1. RuCoNiAl6 (P3m1): r²SCAN V/N 15 Å³ per atom
2. L10 CoPt, magnetic ordering: ferromagnetic: PBE (ρλ)_avg over directions 6.257 10⁻¹⁶ Ω m², resistivity–mean free path product in the basal plane 5.876 10⁻¹⁶ Ω m², bulk resistivity × MFP, c direction 7.190 10⁻¹⁶ Ω m²